Calculated properties

1. ordered Bi$_{2}$Te$_{1.5}$Se$_{1.5}$ (Cm): r2SCAN+rVV10 electron mass (along b) 0.12 m_e, electron mass (along c) 0.12 m_e, electron mass (normal to the bc plane) 0.38 m_e
2. C$_{14}$H$_{10}$O$_{10}$ (P-1): r2SCAN+rVV10 electron mass (at 6° from a) 1.5 m_e, electron mass (at 17° from the normal to the ac plane) 2.2 m_e, electron mass (at 6° from the normal to the ab plane) 16 m_e
3. AcLaTl$_{2}$Se$_{4}$ (P2/m): r2SCAN+rVV10 electron mass (at 10° from a) 0.86 m_e, electron mass (along b) 1.2 m_e, electron mass (at 10° from the normal to the ab plane) 1.7 m_e
4. Ag2BeSiO4 (Pca21): DFT-r2SCAN electron mass (along a) 0.43 m_e, electron mass (along b) 0.47 m_e, electron mass (along c) 0.49 m_e
5. BiRa$_{2}$CsO$_{5}$ (Immm): DFT-r2SCAN electron mass (along c) 0.48 m_e, electron mass (along a) 0.52 m_e, electron mass (along b) 0.98 m_e
6. NbAlCa$_{2}$O$_{6}$ (P2$_{1}$/c): DFT-r2SCAN electron mass (at 14° from the normal to the ab plane) 1.6 m_e, electron mass (along b) 2.2 m_e, electron mass (at 14° from a) 2.5 m_e
7. Bi$_{2}$Pb$_{2}$O$_{7}$ (Cm): DFT-r2SCAN electron mass (along b) 0.38 m_e, electron mass (along a) 0.44 m_e, electron mass (normal to the ab plane) 0.96 m_e
8. Rb2KTl3Cl6 (C2/m): r2SCAN+rVV10 electron mass (at 21° from [10−1]) 0.65 m_e, electron mass (across that direction) 0.45 m_e
9. TiInMgS$_{4}$ (Imma): DFT-r2SCAN electron mass (along a) 0.50 m_e, electron mass (along b) 1.5 m_e, electron mass (along c) 1.7 m_e
10. tetragonal potassium niobate: DFT-r2SCAN electron mass (in the ab plane) 0.31 m_e, electron mass (along c) 15 m_e
11. Rb2PbZnO4 (I-4): DFT-r2SCAN electron mass (in the ab plane) 0.46 m_e, electron mass (along c) 0.38 m_e
12. Cs2CdF4 (I4/mmm): DFT-r2SCAN electron mass (in the ab plane) 0.49 m_e, electron mass (along c) 0.53 m_e
13. Ba$_{9}$Nb$_{2}$N$_{12}$ (P-1): DFT-r2SCAN electron mass (at 17° from the normal to the bc plane) 3.1 m_e, electron mass (at 18° from [1−11]) 6.9 m_e, electron mass (at 17° from b) 9.7 m_e
14. MnMg$_{4}$Te$_{4}$Se (I-4): r2SCAN+rVV10 electron mass (in the ab plane) 1.3 m_e, electron mass (along c) 1.7 m_e
15. CaFrP (P4/nmm): r2SCAN+rVV10 electron mass (in the ab plane) 0.41 m_e, electron mass (along c) 0.94 m_e
16. Ga2AtBr (C2/m): r2SCAN+rVV10 electron mass (at 3° from the normal to the bc plane) 0.29 m_e, electron mass (along b) 0.39 m_e, electron mass (at 3° from c) 0.76 m_e
17. Tl2HgPuCl6 (R3): r2SCAN+rVV10 electron mass (along c) 27 m_e
18. PaPbLiS$_{4}$ (Imma): r2SCAN+rVV10 electron mass (along b) 3.2 m_e, electron mass (along a) 10 m_e
19. Ag$_{6}$OF$_{4}$ (Cc): DFT-r2SCAN electron mass (at 9° from the normal to the ab plane) 0.58 m_e, electron mass (along b) 0.63 m_e, electron mass (at 9° from a) 1.2 m_e
20. KIn(SO4)2 (C2/m): DFT-r2SCAN electron mass (along b) 0.48 m_e, electron mass (at 4° from a) 0.91 m_e, electron mass (at 4° from the normal to the ab plane) 1.4 m_e
21. AcCe$_{2}$Cs$_{3}$Te$_{6}$ (C2/m): r2SCAN+rVV10 electron mass (along a) 22 m_e, electron mass (along b) 22 m_e
22. LiNaCsP (R3m): r2SCAN+rVV10 electron mass (in the ab plane) 0.23 m_e, electron mass (along c) 0.21 m_e
23. Pr$_{4}$Na$_{5}$Ge$_{4}$O$_{16}$F (I-4): DFT-r2SCAN electron mass (in the ab plane) 0.47 m_e, electron mass (along c) 0.49 m_e
24. In$_{8}$Ba$_{8}$O$_{19}$ (Cm): DFT-r2SCAN electron mass (along b) 0.38 m_e, electron mass (at 9° from [10−1]) 0.67 m_e, electron mass (at 8° from [101]) 0.74 m_e